First-principles data

According to r2SCAN+rVV10, a single Co adatom on Al(111) with Pt in a quarter of its top layer (remark: a lower site may have been missed; functionals disagree on its spin; the added element's arrangement is assumed) has a nearest-neighbor Al distance at the saddle point of the minimum-barrier hop of 2.27 Å, a height h at the TS of the most favorable hop, above the top atom of the clean surface of 1.52 Å and an adatom local spin magnetic moment, magnitude, by Hirshfeld analysis at the saddle of the minimum-barrier hop of 1.71 Bohr magnetons.